Calculated properties

When Ir at the Bi position in trirutile MgBi2O6 (1 in 8) is calculated with r2SCAN, the lattice constant a is 4.808 Å, the lattice constant c is 9.733 Å, the mean distance from the doped site to its 6 nearest neighbours is 1.959 Å and the change in volume per atom is -1.714 %.
We ran r2SCAN on Ti substituting for Ta (site 1 of 2) in Ta4Cr3C7 in R3 (1 in 8) and found that its lattice constant a is 8.164 Å, its lattice constant c is 7.539 Å, its mean distance from the doped site to its 6 nearest neighbours is 2.177 Å and its change in volume per atom is -0.844 %.
When a neutral Ni vacancy (site 2 of 3) in Mg2LaNi9 in R-3m (36-atom cell) is calculated with r2SCAN, the density of states within about 0.4 eV of the Fermi level is 0.901 states/eV per atom, the spin polarisation near the Fermi level is -43.33 %, the net spin moment of the cell is 8.792 μB and the largest spin moment on one atom is 0.484 μB.
We ran HISS on a (0001)-oriented film of Ir2In3 (about 11 Å thick, with Ga for the outermost In) and found that its work function is 4.91 eV.
When the point defect Ag_Ru in BaRuIn3 in R-3m, No. 166 (1 in 7) is calculated with SevenNet-l3i5 (machine-learned potential), the substitution energy is -0.06 eV.
When the point defect Zn_Sn^0 (site 2 of 2) in MgZnSn3O8 in Cm, No. 8 (26-atom cell) is calculated with LDA, the net spin moment of the cell is 2 μB and the largest spin moment on one atom is 0.376 μB.
When the (010) surface of Ti3Mo5 in C2/m (6.7 Å film) is calculated with HSE06, the theoretical band gap is 0.00 eV.
We ran PBEsol on FePtNi2 in I-4m2, No. 119 and found that its density of states within about 0.2 eV of the Fermi level is 1.004 states/eV per atom, its mean Fermi velocity is 2.506 10⁵ m/s, its spin polarisation near the Fermi level is -53.76 % and its largest spin moment on one atom is 2.911 μB.